Q: What does r2SCAN+rVV10 give for CsLiZn12Al2 (space group P-3m1)?
A: The volume is 17 Å³/atom.

Task: estimate the r2SCAN+rVV10 result for Ti4SeS (space group P4mm).
Answer: volume 18 Å³/atom

Q: What does r²SCAN give for Cu2Au7 (space group P-31m)?
A: The volume is 16 Å³/atom.

Q: What does r²SCAN give for MnRhPo (space group F-43m)?
A: The volume is 21 Å³/atom.